Computed values

Crystal & Symmetry & Method & Remark & net magnetic moment μ [Bohr magnetons per atom] \\
\hline
Cu2Au2Sn & #166 & vdW-DF-cx & - & 0.0 \\
Tc2Ru2C & P63/mmc & r²SCAN & - & 0.0 \\
PbBiTe4 & #166 & r²SCANh & - & 0.0 \\
Mg3CdSe4 & P-43m & r²SCAN+rVV10 & - & 0.0 \\
Cr3GeB4 & #47 & GGA-PBEsol & - & 0.0 \\
Bi2Sb4Te9 & #164 & rev-vdW-DF2 & - & 0.0 \\
CrUTiO6 & #149 & r²SCAN & - & 0.4 \\
MgAl3GeN5 & #20 & r²SCAN & - & 0.0 \\
MgNi4Cd2Sn & #123 & GGA-PBEsol & - & 0.0 \\
Cu4Si & #87 & r²SCAN & - & 0.0 \\
IrPtSi & #129 & r²SCAN & - & 0.0 \\
In4S5 & R-3m & r²SCAN & - & 0.0 \\
ZnAlB6 & Cmce & r²SCAN & - & 0.0 \\
Sr4Ta3VO12 & #88 & r²SCAN & the magnetic order is undecided & 0.0 \\
Tl2HgInO4 & #123 & r²SCAN & - & 0.0 \\
orthorhombic YF3 & - & HSE06+D3 & - & 0.0 \\
WMoO6 & Fm-3m & r²SCAN+U & - & 0.0 \\
YNiSb & #216 & r²SCAN & - & 0.0 \\
Ba2SiO3(CN2) & #189 & PBE0 & - & 0.0 \\
Ag6Sn9GeP12 & #82 & r²SCANh & - & 0.0 \\
KFe6GeTe2Se6 & Imm2 & r²SCAN & - & 0.0 \\
Mg4RhPt6As6 & Im-3m & r²SCAN & - & 0.0 \\
NaGeVO5 & #14 & r²SCAN+rVV10 & - & 0.0 \\
LiTaSF4 & #44 & r²SCANh & - & 0.0 \\